Simulation summary

formula	space group	theory	maximum altermagnetic spin splitting [eV]	average altermagnetic (AM) splitting of opposite-spin bands [eV]	energy gain of the most stable altermagnetic configuration over the lowest non-altermagnetic one [meV per magnetic atom]
Mn2VS3 (manganese vanadium sulfide)	P63/mcm	DFT-r2SCAN	0.60	0.047	23.7